First-principles data

Calculations on Sc on Al's site next to a vacancy of N in wurtzite AlN (space group P63mc) (charge -2, spin 1/2, about C1 symmetry, nucleus: Al with 3 N at 1.95 to 1.98 Å, 2.77 Å from the atom with the most spin) with PBEsol on HSE06 geometries (remark: the isotropic part lacks core polarization) yield an isotropic ²⁷Al hyperfine coupling a of 306 MHz and an axial ²⁷Al hyperfine coupling b (A∥ = a + 2b) of 16.0 MHz.

Calculations on the Ca(Al)-V(O) associate in α-Al₂O₃ (space group R-3c) (charge 0, spin 1/2, about C1 symmetry, nucleus: Al with 5 O at 1.80 to 1.97 Å, 2.91 Å from the atom with the most spin) with HSE06 (remark: the isotropic part lacks core polarization) yield an isotropic ²⁷Al hyperfine coupling a of 82.8 MHz and an axial ²⁷Al hyperfine coupling b (A∥ = a + 2b) of 10.5 MHz.